neutral N atom interacting with a neutral Fe atom in vacuum, collision: head-on, energy: CM frame, electronic state: lowest found by scalar-relativistic MP2 (remark: not checked against measurements; far from CCSD(T), as second order isn't enough) → classical turning point at 1 eV 1.171 Å, classical turning point at 3 eV 1.130 Å, classical turning point at 10 eV 1.030 Å
the gas-phase dissociative ionization e⁻ + InMe2(SiH3) → InMe(SiH3)⁺ + CH3 + 2 e⁻ by PBE0-D3(BJ)//ωB97X-D3(BJ) (remark: not checked against measurements) → 0 K thermochemical threshold energy 8.48 eV
perovskite-type SrTiO3, (001) film coherently strained to SrVO3, space group I4cm, pseudocubic axes with a ≤ b by DFT (PBEsol) (remark: not checked against measurements) → lattice parameter a 3.811 Å, lattice parameter b 3.811 Å, cell parameter along the c axis 3.986 Å, cell volume divided by the number of formula units 57.89 Å^3, average M–X–M angle between connected octahedra 168.8 °
gas-phase reaction Ga(NEt2)3 + H2S → Ga(NEt2)2(SH) + HNEt2 by PBE0-D3(BJ) (remark: not checked against measurements; the reactants first form a complex; the barrier from the reactants' complex may be much higher) → single-step enthalpy of the transition state relative to separated reactants at 298 K -15.6 kJ mol⁻¹, entropic term ΔS‡ of the one-step barrier at 298 K and 1 bar, measured from separated reactants -166 J/(mol K)
dissociative electron attachment to gas-phase NbF2Cl yielding NbFCl⁻ + F by PBE0-D3(BJ)//ωB97X-D3(BJ) (remark: not checked against measurements; a ground state's spin is unsure) → 0 K thermochemical threshold energy 4.84 eV
hydroxylated monoclinic ZrO2(-111), with 4.5 bridging OH per nm², carrying the product of MoCl5 → MoCl4* + Cl*, reaction MoCl4* + H2 → MoHCl3* + HCl, 1.33 nm² supercell by r2SCAN+rVV10 (remark: an unconfirmed saddle; the precursor's own reaction is doubtful; the reference surface relaxed to a lower form) → Bader net atomic charge of the reacting Zr at the saddle point 2.66 e, Bader net atomic charge of the reacting Mo at the saddle point 2.20 e, Bader net atomic charge of the reacting Cl at the saddle point -0.56 e
a-InGaZnO4 (cooling rate 3 K/ps), O atom (bonded to 2 In and 1 Ga at 1.88 to 2.35 Å), defect-free quenched configuration #3 by r2SCAN meta-GGA (remark: such values missed their lab check; a learned potential made the glass; the sign means little, as η is near 1) → electric quadrupole coupling constant C_Q of the O-17 nucleus 4.44 MHz, quadrupolar asymmetry 0.94
the gas-phase dissociation ZnH(tBu) → ZnH + tBu by B2GP-PLYP-D3(BJ)//ωB97X-D3(BJ) (remark: not checked against measurements) → bond dissociation energy (BDE) at 0 K 2.53 eV
gas-phase dissociative electron attachment e⁻ + GeH3(vinyl) → GeH2(vinyl)⁻ + H by CCSD(T)//ωB97X-D3(BJ) (remark: not checked against measurements) → 0 K thermochemical threshold energy 1.97 eV
low quartz (SiO2), Fe_{i} center, charge +1, spin 3/2, about C2 symmetry, nucleus: Si with 4 O at 1.59 to 1.64 Å, 2.73 Å from the atom with the most spin by PBEsol on HSE06 geometries → spin density integrated over the atom's Voronoi cell -0.001 electrons
Si3Ge (P-4m2) with 12.5% of the Ge atoms replaced by P (1.5×10²¹ cm⁻³), ordered alloy, neutral dopants in a periodic supercell, undoped r2SCAN lattice parameters, without SOC by LAK on r2SCAN geometries (remark: the same calculation in HSE06 missed its lab check) → optical effective mass of the undoped host in the rigid-band approximation at the same electron concentration 0.473 m₀, unscreened plasma energy E_p for an equal density of conduction electrons in the frozen band structure of the undoped crystal 2.10 eV
a-SiCN:H with 21 at.% H (modeled as Si46N32C26H28), one NH3 molecule by r2SCAN on r2SCAN+rVV10 geometries (remark: not checked against measurements; the glass is a bond-switching model; for the intact gas, which may also react with the glass; in some cells counted from a lower form of the glass) → solution energy at the most stable site (relative to the free gas, negative if bound, median of 5 cells) -0.47 eV
amorphous oxide with a metal composition of In:Ga:Zn = 1:3:2, O atom (bonded to 3 Ga at 1.86 to 1.89 Å), defect-free quenched configuration #5 by LAK on r2SCAN geometries (remark: such values missed their lab check; a learned potential made the glass) → electric quadrupole coupling constant C_Q of the O-17 nucleus 5.76 MHz
W(110), with half a layer of O in threefold hollows (2×1), (cyclopentadienyl)tris(dimethylamido)hafnium adsorbed, 1.13 nm² cell by transition-state theory on optB88-vdW//r2SCAN+rVV10 (remark: not checked against measurements; crowded by its periodic images) → Arrhenius E_a for molecular desorption at 250 °C 1.55 eV, log10 of the molecular desorption rate constant in s⁻¹ at 150 °C 5.5, log10 of the molecular desorption rate constant in s⁻¹ at 250 °C 9.0, log10 of the molecular desorption rate constant in s⁻¹ at 350 °C 11.4, log10 of the molecular desorption rate constant in s⁻¹ at 450 °C 13.1
CaF2-type NiSi2 by rev-vdW-DF2 → highest phonon wavenumber, LO-TO splitting not included 380 cm⁻¹, zero-point vibrational energy 0.048 eV per atom, phonon entropy at 298 K per mole of formula units 68.9 J/(mol K)
aqueous [Ni(NO3)2(H2O)4] complex, octahedral, triplet, ligand bound by 2 O; ligand, in any protonation state: nitrate by B3LYP-D4/C-PCM with no outer waters → distance between nickel and the coordinating oxygen of the ligand 2.094 Å, shortest Ni–OH2 bond length 2.074 Å, greatest nickel–oxygen bond length to an aqua ligand 2.087 Å
Cl2 on fluorinated α-Al2O3(0001), bridging F density 15.3 × 10¹⁴ cm⁻², molecular adsorption, coverage 0.73 nm⁻² by r2SCAN+rVV10 (remark: not checked against measurements) → adsorbate binding energy E_b (more negative = stronger binding) -0.18 eV
Cu(111) at a terrace loading of 1.1 I/nm², etch step *CuI + *I → CuI2(g) (the Cu is an adatom, and takes I from the terrace), 0.88 nm² surface cell by rev-vdW-DF2//r2SCAN+rVV10 (remark: not checked against measurements) → activation barrier 0.08 eV, reverse activation energy from the adsorbed products 0.24 eV
gas-phase reaction AlH2(MeCp) → AlH(MeCp) + H by optB88-vdW//PBE0-D3(BJ) (remark: not checked against measurements) → ΔH_rxn at 298 K 326.8 kJ mol⁻¹
tetragonal Pt5TlSi [P4/mmm], geometry optimized at the r²SCAN level by PBEsol + Boltzmann transport with a constant mean free path (remark: the same calculation in r2SCAN missed its lab check) → ordinary R_H (B ∥ a, B → 0, 295 K) 6.57 ×10⁻¹⁰ m³/C, ordinary Hall resistivity per unit field ρ_H/B at 295 K for weak B along c (negative for electron-like conduction) 2.53 ×10⁻¹⁰ m³/C, direction-averaged initial slope dρ_H/dB of the ordinary Hall resistivity at 295 K (negative if electron-like) 5.22 ×10⁻¹⁰ m³/C
gaseous Mg(NH2)(NEt2), name: amido(diethylamido)magnesium by ωB97M-V//ωB97X-D3(BJ) → N 2p contribution to the orbital from which the electron is removed in vertical ionisation 76 %, H 1s contribution to the orbital from which the electron is removed in vertical ionisation 18 %, rms radius of the orbital vacated by ionization without geometry relaxation 1.5 Å
amorphous In-Ga-Zn oxide (In:Ga:Zn = 2:2:1), Ga atom (bonded to 5 O; 2.42 Å from the defect) at interstitial H (charge +1; as a hydroxyl; nearest metals Ga at 2.4 Å, Zn at 2.5 Å, Ga at 2.5 Å, Ga at 2.8 Å and In at 2.9 Å) by r2SCAN meta-GGA (remark: not checked against measurements; a learned potential made the glass; includes a lasting rearrangement of the glass; without the cell's charged background, about 0.2 eV higher per unit of positive charge; with the core hole its sign may differ) → initial-state contribution to the Ga 1s binding energy shift from the average over Ga atoms in the defect-free film -0.01 eV, Ga 1s binding energy shift without final-state effects, relative to the same atom in the absence of the defect 0.31 eV
H interstitial in 1:1:2 (In:Ga:Zn) amorphous In-Ga-Zn oxide, site-averaged by DD-PBE0 (remark: a learned potential made the glass; not checked against measurements; some of its traps are shallow in r2SCAN, and may ionise in a larger cell) → (+/-) charge transition level below the CBM -0.24 eV, depth of the ε(+1/-1) transition level below the CBM, after any downhill hop at each charge -0.27 eV
the first transition state in the aqueous cleavage of the Mo-O bond of MoO2(OH)-OMoO2OH (a cluster model of MoO3) by H2SO4, 3 further explicit waters, etchant at 1 mol/L, its parts already together, a path on which the metal first binds the new group; at this point: Mo-O forms by ωB97M-V/SMD//B3LYP-D4 → Wiberg bond order (WBO) of the molybdenum–oxygen bond to the leaving group 0.81, charge of the central Mo in Knizia's intrinsic atomic orbital scheme 1.94 e, net atomic charge of the leaving O from IAO population analysis -0.82 e, Wiberg bond index of the forming Mo–O bond 0.04